Calculated properties

When the (11-20) surface of BaRhPd2Ga4 [R-3m] (4.2 Å film) is calculated with hybrid DFT (HSE06), the electronic density of states near the Fermi level (within about 0.2 eV) is 0.501 states/eV per atom.

When monoclinic NbSi4Ti(001) surface [C2/m] (21.5 Å thick film) is calculated with DFT (r2SCAN), the WF is 4.4 eV.

When tetragonal GeInMg2Sr(100) surface [I4mm] (4.5 Å thick film) is calculated with DFT (PBEsol), the WF is 3.2 eV.

When a neutral Ba vacancy (site 1 of 2) in KBa2TlI6 [R3] (30-atom cell) is calculated with DFT (PBEsol) (remark: doubtful: the moment doesn't fit the electron count, so bands are partly filled on this k-mesh), the net spin magnetic moment per cell is 1.508 μ_B and the largest local magnetic moment (spin contribution) is 0.175 μ_B.

When Pt at the Ta position (site 3 of 3) in hexagonal Se2Ta [P-6m2] (6.25% Pt-doped) is calculated with r2SCAN+D3(BJ), the unit-cell edge length a is 3.442 Å, the lattice constant c is 25.69 Å, the doped-site bond distance d_avg, averaged over the 6 nearest neighbours is 2.620 Å and the relative change in volume per atom is -0.332 %.

We ran optPBE-vdW on a two-dimensional crystal of rhombohedral SbSiTe3 [R-3] (4-layer slab) and found that its energy of cleavage is 0.3 J/m².

We ran DFT (PBEsol) on the (100) surface of KBH4 [P42/nmc] (11.6 Å film) and found that its surface formation energy is 0.2 J/m².

When tetragonal Ni3Sb(100) surface [I4/mmm] (7.3 Å thick film) is calculated with DFT-LDA, the WF is 4.8 eV.

When hexagonal AlNi5(10-10) surface [P-62m] (14.9 Å thick film) is calculated with DFT (PBEsol), the WF is 4.7 eV.

When hexagonal BMg3N3(0001) surface [P63/m] (11.2 Å thick film) is calculated with sX-LDA, the E_vac − E_CBM is 3.0 eV.

We ran SevenNet-l3i5 (machine-learned potential) on orthorhombic CrF8Mn2Sr(010) surface [Cmmm] (11.1 Å thick film) (remark: not the ground state) and found that its surface formation energy is 0.4 J/m².

When antiperovskite Ba3OSn [Pm-3m] is calculated with PBE0+SOC, the calculated width of the largest electronic gap close to E_F is 0.674 eV and the calculated HOMO-LUMO energy gap ΔE_HL is 0.674 eV.

We ran DFT (r2SCAN) on hexagonal CuMgP(10-10) surface [P-62m] (21.7 Å thick film) and found that its E_vac − E_CBM is 2.9 eV.

When neutral Se on the Ag site (site 1 of 2) in orthorhombic Ag3Se2TaTe2 [Cmm2] (32-atom host supercell) is calculated with DFT (PBEsol), the mean radial displacement of the defect's first coordination shell (positive outward) is 0.179 Å and the maximum host-atom displacement is 1.304 Å.

When Te at the S position (site 2 of 4) in wurtzite-kesterite Cu2S4SiZn (on 1 of 16 sublattice sites) is calculated with hybrid DFT (HSE06), the unit-cell edge length a is 6.193 Å, the lattice parameter b is 6.466 Å, the lattice constant c is 9.760 Å, the doped-site bond distance d_avg, averaged over the 4 nearest neighbours is 2.541 Å and the relative change in volume per atom is 2.603 %.

When the (001) surface of Sr2Bi3 [Pnna] (13.1 Å film) is calculated with HSEsol (remark: doubtful: it includes the strain energy of another functional's geometry), the surface formation energy is 0.7 J/m².

We ran DFT (PBEsol) on orthorhombic Mg4Sn3 [Immm] and found that its lowest zone-center optical phonon frequency (negative if imaginary) is 40.09 cm^-1.

When B substituting for C in W2Cr2CN3 [P-6m2] (1 in 4) is calculated with DFT (PBEsol), the substitutional energy is -0.2 eV.

We ran DFT (r2SCAN) on Si at the As position in monoclinic AsInS [P21/m] (on 1 of 8 sublattice sites) (remark: doubtful) and found that its substitutional energy is 0.7 eV.

When orthorhombic MgO5V2 [Cmcm] is calculated with DFT (r2SCAN), the largest local magnetic moment (spin contribution) is 0.778 μ_B.

When a neutral Cl vacancy (site 2 of 3) in WCl4 [C2/m] (40-atom cell) is calculated with DFT (PBEsol), the calculated width of the largest electronic gap close to E_F is 0.257 eV and the calculated HOMO-LUMO energy gap ΔE_HL is 0.000 eV.

When Zn at the Sn position in D019 Ni3Sn (on 1 of 6 sublattice sites) is calculated with vdW-DF3-opt1 (remark: doubtful: the average over energy may be far from the value at the Fermi level itself, and can even change the other way), the electronic density of states near the Fermi level (within about 0.4 eV) is 0.980 states/eV per atom.

When a neutral O-site vacancy in cubic double perovskite Ba2BiLuO6 (relative to the pure elements, supercell of 30 atoms) is calculated with DFT (r2SCAN), the defect formation enthalpy ΔH_f is 2.7 eV.

When As at the Si position (next to 2 Co and 2 Ni) in tetragonal Co3NiSi8 [P4/mmm] (on 1 of 32 sublattice sites) is calculated with DFT (PBEsol), the substitutional energy is 1.0 eV.

We ran HISS on hexagonal AsSr [P-6m2] and found that its calculated width of the largest electronic gap close to E_F is 0.834 eV and its calculated HOMO-LUMO energy gap ΔE_HL is 0.834 eV.

We ran DFT (r2SCAN) on a neutral Ge vacancy (site 1 of 9) in Ge9Si7 [R3m] (48-atom cell) and found that its mean radial displacement of the defect's first coordination shell (positive outward) is -0.610 Å and its maximum host-atom displacement is 2.306 Å.

When a neutral La-site vacancy in rhombohedral LaMgPd2 [R-3m] (64-atom host supercell) is calculated with hybrid DFT (HSE06), the electronic density of states near the Fermi level (within about 0.4 eV) is 0.380 states/eV per atom.

When tetragonal Se4Ta(110) surface [P4/mcc] (16.7 Å thick film) is calculated with DFT (r2SCAN), the electronic density of states near the Fermi level (within about 0.2 eV) is 0.260 states/eV per atom.

We ran DFT (PBEsol) on Ga at the Sn position in rhombohedral Cl3SnTl [R3c] (on 1 of 6 sublattice sites) and found that its unit-cell edge length a is 7.512 Å, its lattice constant c is 18.84 Å, its doped-site bond distance d_avg, averaged over the 3 nearest neighbours is 2.573 Å and its relative change in volume per atom is -2.182 %.

When monoclinic ordered Cs0.5K0.5LiCdO2 [Cm] is calculated with DFT (r2SCAN), the average volume per atom is 16 Å³/atom.

When W substituting for Ca in cubic CaSiO3 perovskite [Pm-3m] (1 in 8) is calculated with DFT (r2SCAN), the net spin magnetic moment per cell is 4 μ_B and the largest local magnetic moment (spin contribution) is 2.978 μ_B.

We ran DFT (PBEsol) on neutral interstitial Fe in hexagonal AlFeGd3S7 [P63] (24-atom host supercell) and found that its net spin magnetic moment per cell is 44 μ_B and its largest local magnetic moment (spin contribution) is 6.885 μ_B.